First-principles data

Compound & Symmetry & System & Functional & Remark & Result \\
\hline
a-In–Ga–Zn–O with cation ratio In:Ga:Zn = 3:1:1 & - & O atom (bonded to 3 In and 1 Zn at 1.97 to 2.21 Å), defect-free, quenched sample 7 & LAK on r2SCAN geometries & such values missed their lab check; a learned potential made the glass & nuclear quadrupole coupling constant C_Q of ¹⁷O 2.51 MHz \\
bare Al(111) & - & C atom (bonded to 3 H and C; one of 2 alike) of intact adsorbed AlMe2(OiPr), coverage 0.91 per nm² & r2SCAN ΔSCF on r2SCAN+rVV10 geometries & not checked against measurements; the hole is probably overscreened in this small cell & core-level C 1s binding-energy shift (relative to C bonded to 3 H and C in gaseous AlMe2(OiPr), after adding the adsorbate-free surface's work function) -0.89 eV; final-state (screening) part of the C 1s shift (relative to C bonded to 3 H and C in gaseous AlMe2(OiPr), after adding the adsorbate-free surface's work function) -1.68 eV \\
Si-terminated tetragonal MoSi2(112) with 7.3 H per nm² preadsorbed plus a further adsorbed H atom & - & 1.65 nm² cell & optB88-vdW//rev-vdW-DF2 & the same calculation in rev-vdW-DF2 missed its lab check on clean surfaces; the clean surface's cell may differ in width & shift in adsorption energy vs. the clean surface (positive if weaker) 0.28 eV \\
gaseous Fe(C8H14NO)2 (C8H14NO has SMILES CC([O-])=CC(C)=NC(C)C) & - & from the crystal with space group Iba2, 4 formula units per primitive cell & rev-vdW-DF2 & - & lowest ω_harm 37 1/cm \\
alpha-gallium mononitride & - & Fe-Be pair (Fe_{Ga}–Be_{i}), charge +2, spin 5/2, about Cs symmetry, nucleus: Ga with 4 N at 1.93 to 1.95 Å, 3.2 Å from the atom with the most spin & DD-PBE0 on HSE06 geometries & - & ⁶⁹Ga quadrupolar coupling constant C_Q -5.87 MHz; spin density integrated over the atom's Voronoi cell 0.012 electrons \\
4H-carborundum & - & vacancy-F pair (v_{Si}–F_{i}), 4H polytype, charge -1, Cs symmetry, atom: the defect's F, with 1 C as neighbours & RPBE at r2SCAN's lattice & the ground state's spin is unsure & highest single-atom vibrational wavenumber with all other atoms frozen 596 1/cm \\
monoclinic zirconium oxide & - & C-Mg pair (C_{O}–Mg_{Zr}), charge 0, spin 1, on the O site with 3 Zr at a mean 2.09 Å, about C1 symmetry, nucleus: Zr with 6 O at 2.04 to 2.32 Å and 1 C at 2.52 Å, 2.52 Å from the atom with the most spin & r2SCAN on HSE06 geometries & the isotropic part is numerically unsure by about 3 MHz; the isotropic part lacks core polarization; in a test radical the isotropic part was over 25% off the all-electron value & ⁹¹Zr isotropic hyperfine coupling constant -26.5 MHz \\
H/Ru(0001) (1 ML, fcc hollow) & - & C atom (in C12H31MoN4, which has no bond to the surface; bonded to 3 H and N; C-N 1.45 Å) of reacted Mo(NtBu)2(NMe2)2 (turned into C12H31MoN4 (with H from the slab, with no bond to the surface)), coverage 0.63 per nm² & r2SCAN ΔSCF on r2SCAN+rVV10 geometries & its lab check passed, but had no case like this; other products may be lower; a charge-transfer final state, so the main line may lie higher & C 1s binding energy (referenced to the Fermi level, calibrated to one measured line) 285.92 eV \\
amorphous In-Ga-Zn oxide (In:Ga:Zn = 5:1:6) & - & Ga atom (with a share of the trapped electrons; neighbours O at 1.91, 1.92 and 2.02 Å; nearest metal Zn at 2.54 Å; 1.55 Å from the defect) at an O vacancy with one H 2.7 Å away (charge -1; as H on metal; the missing O was bonded to 1 In, 1 Ga and 1 Zn; the metals nearest to the vacant site are Ga at 1.6 Å, Zn at 1.7 Å, In at 2.3 Å, Zn at 3.2 Å and Zn at 3.7 Å) & HSE06 ΔSCF on r2SCAN geometries & not checked against measurements; a learned potential made the glass; it may ionize in a larger cell; metals trap two of the electrons, and in HSE06 such forms are almost never as stable as charge +1; without the cell's charged background, about 0.2 eV higher per unit of positive charge & gallium 2p core-level binding energy minus its mean value in the film without defects -0.58 eV \\
the gas-phase ligand exchange Pt(CH3)2(cod) + SiH2Cl2 → PtH(CH3)(cod) + SiHCl2CH3 & - & cod: 1,5-cyclooctadiene & ωB97X-D3(BJ) & - & entropy of the singlet transition state for step 1 of 2 relative to the separated reactants at 298 K and 1 bar -190.9 J/(mol K); zero-point energy contribution to the transition-state enthalpy relative to the separated reactants (singlet pathway, step 1 of 2) 6.4 kJ/mol \\
wurtzite AlN & P63mc & Ga on Al's site next to O on N's site, charge -1, C1 but nearly Cs symmetry & r²SCAN & - & mean O–Al distance (defect O to 3 Al neighbours) 1.804 Å; net spin magnetic moment 0 μB \\
amorphous InGaZnO4 (a-InGaZnO4) & - & 17 non-hydroxyl O atoms (those within 4 Å of the defect) at an O vacancy holding two H (charge 0; as one H on metal and a hydroxyl; the missing O was bonded to 3 In; nearest metals In at 2.0 Å, In at 2.2 Å, In at 2.3 Å, Zn at 3.0 Å and In at 3.2 Å) & r²SCAN & not checked against measurements; a learned potential made the glass; includes a lasting rearrangement of the glass & average initial-state O 1s BE shift vs. the same atoms in the defect-free cell 0.21 eV \\
adsorbate-free Rh (111) facet & - & O atom (in CH2O; bonded to C, and to 2 Rh of the surface) of the adsorbed product of the step OMe* → H2C=O* + H* (earlier: OMe is adsorbed alone), coverage 1.01 per nm² & RPBE ΔSCF on r2SCAN+rVV10 geometries & not checked against measurements; the product may have lower forms & core-level O 1s binding-energy shift (relative to O bonded to H and C in gaseous MeOH, after adding the adsorbate-free surface's work function) -3.56 eV \\
quartz (silicon(IV) oxide) & P3_221 & N-Na pair (N_{O}–Na_{i}), in its lowest form at each charge & DD-r2SCAN & not checked against measurements & lowest principal value of the force dipole tensor at defect charge q = 0 (positive when it dilates the crystal) 0.6 eV; intermediate eigenvalue of the elastic dipole tensor in charge state 0 (positive for lattice expansion) 2.9 eV; maximum eigenvalue of the elastic dipole tensor P_ij for q = 0 (positive = expansive) 10.9 eV \\
one argon atom introduced into the amorphous W2N structure & - & mean over cells, at the most stable site & r²SCAN & a most stable site has a host atom moved to another place, and a lower one may have been missed; a learned potential made the glass & nearest-neighbour distance of Ar 2.59 Å; coordination of Ar 12.3 \\
antimony tritelluride & R-3m & tetradymite structure, in tension along [10-10], other stresses relaxed & rev-vdW-DF2 & past the first instability in r2SCAN+rVV10 & true stress in tension at 7.5% strain 3.28 GPa; true stress in tension at 10% strain 3.93 GPa; true stress in tension at 12.5% strain 4.19 GPa; true stress in tension at 15% strain 4.60 GPa; true stress in tension at 17.5% strain 4.99 GPa; true stress in tension at 20% strain 5.38 GPa \\
atomic Ge on a single PtSe2 sheet (1T polytype, isolated adatom) & - & - & transition-state theory on r2SCAN+rVV10 & this method missed its lab check on barriers; the program warned about an electronic state & per-path rate constant for hopping in the lowest-barrier direction at 25 °C 8.9 s⁻¹; per-path rate constant for hopping in the lowest-barrier direction at 100 °C 2100 s⁻¹; per-path rate constant for hopping in the lowest-barrier direction at 250 °C 1.1e+06 s⁻¹; per-path rate constant for hopping in the lowest-barrier direction at 400 °C 3.3e+07 s⁻¹ \\
Si-site Ru at the symmetric tilt grain boundary with (114) boundary plane and [1-10] tilt axis in C11b WSi2 & - & one solute atom per 0.82 nm² & RPBE & not checked against measurements; the fracture surfaces are metastable & free-surface minus interface segregation energy per solute atom (Rice-Wang, negative = embrittling), with the solute at its as-cleaved surface site 1.29 eV \\
adsorbate-free Pd (111) facet & - & N atom (bonded to 2 C and Hf, and to Pd of the surface; one of 2 alike) of intact adsorbed Hf(NMe2)4, coverage 0.95 per nm² & PBEsol ΔSCF on r2SCAN+rVV10 geometries & not checked against measurements & vacuum-referenced N 1s binding-energy shift (work function of the adsorbate-free surface added) vs. N bonded to 2 C and Hf in gas-phase tetrakis(dimethylamino)hafnium 0.19 eV \\
amorphous In-Zn-O with In:Zn = 5:1 & - & O atom (neighbours In at 2.05 Å (which has 4 O), In at 2.15 Å (5 O), In at 2.25 Å (5 O), In at 2.38 Å (6 O); 2.63 Å from the defect) at an O vacancy (charge +2; the missing O was bonded to 2 In and 2 Zn; nearest metals Zn at 2.3 Å, In at 2.4 Å, In at 2.4 Å, Zn at 2.7 Å and In at 3.8 Å) & HSE06 on r2SCAN geometries & such values missed their lab check; a learned potential made the glass & nuclear quadrupole coupling constant C_Q of ¹⁷O -1.80 MHz; η_Q 0.67 \\
Co1 Sn1 & P6/mmm & CoSn-type structure, in shear on (0001) along [-12-10], other stresses relaxed & r²SCAN & run without spin, though a magnetic state lies lower at the highest stress & ε_⊥ (normal to the slip plane) at shear strain γ = 1.4% 0.0 %; ε_⊥ (normal to the slip plane) at shear strain γ = 3.5% 0.1 %; ε_⊥ (normal to the slip plane) at shear strain γ = 7% 0.4 %; ε_⊥ (normal to the slip plane) at shear strain γ = 10.5% 0.8 %; ε_⊥ (normal to the slip plane) at shear strain γ = 14% 1.5 %; ε_⊥ (normal to the slip plane) at shear strain γ = 17.5% 2.3 % \\
Si(001)-(2×1):H & - & neutral In atom on Si's site, 2.36 nm² cell & r2SCAN+rVV10 & its k-points omit Γ, so the gap may be too wide & lowest unoccupied level of the slab (with In in the sixth atomic layer, relative to vacuum) -4.78 eV; highest occupied level of the slab (with In in the ninth atomic layer, relative to vacuum) -4.89 eV; lowest unoccupied level of the slab (with In in the ninth atomic layer, relative to vacuum) -4.75 eV; highest occupied level of the slab (with In in the top atomic layer, without that site's H, relative to vacuum) -4.91 eV \\
the gas-phase dissociation Cr(CO)5(SMe2) → Cr(CO)5 + Me2S & - & - & B2GP-PLYP-D3(BJ)//ωB97X-D3(BJ) & not checked against measurements & bond dissociation energy at 0 K 1.76 eV \\
Si(100)-(2×1) passivated with one Br per dimer atom, in which 0.8 Br/nm² have been swapped for F & - & reaction Br(surface) + 1/2 F2(g) → F(surface) + 1/2 Br2(g), 1.18 nm² cell & HSE06//r2SCAN+rVV10 & r2SCAN+rVV10 missed its lab check on metals & mean energy change of the reaction on going from zero to this coverage -2.60 eV \\
an adlayer of atomic F on Al/Cu-terminated η2-CuAl(001) (axes b < c < a) & - & 1.23 nm² cell & rev-vdW-DF2 & the surface itself rearranges & surface work function at 6.5 adsorbates/nm² 5.78 eV; average Bader charge per adsorbate at a coverage of 6.5 nm⁻² -0.90 e \\
the reaction AlH3(N(CH3)3)* → AlH3* + N(CH3)3* on Ir(111) precovered with 6.8 Cl per nm² & - & 1.03 nm² cell & RPBE//rev-vdW-DF2 & only an estimate, as no saddle converged; the clean surface's value is doubtful & difference in gas-referenced transition-state energy between the covered and clean surfaces (covered − clean) -0.30 eV \\
substitutional CH on the S site in freestanding single-layer 1T-ZrS2 & - & - & dielectric-dependent range-separated hybrid r2SCAN & such values missed their lab check & (1+/1−) transition level above the valence band 1.26 eV; (1+/1−) transition level below the conduction band 1.60 eV; (+1/-1) transition level referenced to vacuum -6.25 eV \\
aqueous cleavage of the Ge-O bond of Ge(GeH3)3-OGeH3 (a cluster model of germanium's native oxide) by HF with H3O⁺ & - & 3 further explicit waters, etchant at 1 mol/L, its parts already together, associative path & LC-ωPBE-D3(BJ)/SMD//B3LYP-D4 & this method missed its lab check & ΔG at 25 °C from the separated reactants to the first transition state (Ge–F bond formation with hydrogen transfer) 13.7 kJ/mol; ΔG(separated reactants → intermediate adduct) at 25 °C 5.4 kJ/mol; Gibbs energy ΔG of the post-reactive complex relative to the reactants at infinite separation (25 °C) -2.2 kJ/mol \\
ordered Hf0.5Zr0.5O2 & Pc & W-vacancy pair (W_{Hf}–v_{O}), polar orthorhombic phase, Hf and Zr in alternate (001) planes, charge -1, spin 1/2, on the O site with 1 Hf and 2 Zr at a mean 2.11 Å, about C1 symmetry, nucleus: Zr with 6 O at 2.15 to 2.40 Å and 1 W at 2.81 Å, 2.81 Å from the atom with the most spin & HSE & hardly checked against measurements for such a metal; this charge is never the stable one; the ground state is unsure; the isotropic part is numerically unsure by about 3 MHz; the isotropic part lacks core polarization & zirconium-91 principal hyperfine coupling (smallest in magnitude) 16.4 MHz; ⁹¹Zr hyperfine interaction tensor eigenvalue of second-largest magnitude 20.0 MHz; zirconium-91 principal hyperfine coupling (largest in magnitude) 23.6 MHz \\
Hf on one top-plane Si site of the Si-terminated C49-TiSi2(021) surface & - & axes a < c < b & RPBE on rescaled rev-vdW-DF2 geometries & the same calculation in rev-vdW-DF2 missed its lab check on pure metals; the real surface would probably be partly covered by its own adatoms; metastable, as the impurity lies lower away from the site & Hf-for-Si substitution energy vs. solid hafnium and silicon 0.91 eV; ΔE_seg (this site minus the equivalent site at 5.4 Å depth) -0.38 eV \\
ferroelectric orthorhombic hafnium dioxide & - & C-C pair (C_{O}–C_{O}), charge +1, spin 1/2, on the O site with 4 Hf at a mean 2.18 Å and the O site with 4 Hf at a mean 2.18 Å, about C1 symmetry, nucleus: Hf with 6 O at 1.97 to 2.48 Å and 2 C at 2.27 to 2.29 Å, 2.27 Å from the atom with the most spin & r2SCAN on HSE06 geometries & hardly checked against measurements for such a metal; the electron may be partly the host's own; the orbital term is left out, and may be large; the isotropic part lacks core polarization & ¹⁷⁷Hf isotropic hyperfine parameter a_iso -22.3 MHz; ¹⁷⁷Hf anisotropic hyperfine parameter b (A∥ = a + 2b) 5.51 MHz \\
hydroxylated hexagonal La2O3(0001), with 10.0 OH per nm² & - & reaction O-H* + WF6 → O-WF5* + HF (first ligand exchange), 1.20 nm² cell & r2SCAN+rVV10 & other bonds change too & Bader charge of the reacting H atom at the transition state 0.66 e; Bader charge of the reacting W atom at the transition state 3.31 e; Bader charge of the reacting F atom at the transition state -0.72 e \\